Computed values

Calculations on Ge1 O8 P2 Sr1 (No. 12) with SOGGA11 yield a formation energy of -2.1 eV atom⁻¹.
With r2SCAN meta-GGA, we obtain for Pt1 Si4 Ti2 Zr1 (No. 6) a formation energy of -0.6 eV atom⁻¹.